Computed values

* HfO2(-111) (monoclinic, fluorinated surface, 18.3 F/nm²), reaction Hf(NH2)2* + 2 F* → Hf vacancy + HfF2(NH2)2(g) at a top Hf atom (originally bonded to 6 F; already out on the surface, 6.3 Å from its lattice site), rebuilt surface structure, A_cell = 1.31 nm²: RPBE//r2SCAN+rVV10 (remark: not checked against measurements; the surface has many rebuilt forms, and lower ones may exist; the surface is metastable, as it has a lower form) energy required for desorption of the etch product 0.37 eV
* defect complex of an oxygen vacancy and an added nitrogen atom near the a-Al2O3/a-InGaZn4O7 heterointerface, depth in a-InGaZn4O7 = 1.0 Å, relative to interface 1: r2SCAN (remark: one site in one model; the glass itself may hold the carrier; a nearby site is lower; a lower state of another sort isn't counted; includes a wider rearrangement of the stack; an unsure charge correction; the same calculation in HSE06 missed its lab check) defect level (+5/+2) above E_V of a-InGaZn4O7 0.05 eV